First-principles data

Crystal	Symmetry	Method	Result
Rb2TeCl2Br4	#87	vdW-DF-C09	energy of formation -1.5 eV/atom
AlB4N5	#160	GGA-PBEsol	volume 7 Å³/atom